α-cristobalite SiO2(101) with 4.9 single silanols per nm², band of the O-H stretch of hydrogen-bonded OH bonded to Si (one mode per cell) at the reacting site before the step O-HfCl3* + H2S → O-HfCl2(SH)* + HCl (earlier: HfCl4 binds at O-H and loses Cl as HCl), 1.6 nm² cell by DFT-PBEsol (remark: not checked against measurements) => IR intensity per cell with the field normal to the surface 140 km/mol